First-principles data

## SiTeO4 (Cmmm), at 15 GPa
r2SCAN+D3(BJ) results
remark: doubtful: the gap is so narrow that the bands may be crossed or inverted
theoretical E_g: 0.13 eV

## In2GaAlO6 (R3, no. 146), (0001) biaxial strain, ε = -1.6%
WC results
theoretical E_g^dir: 2.098 eV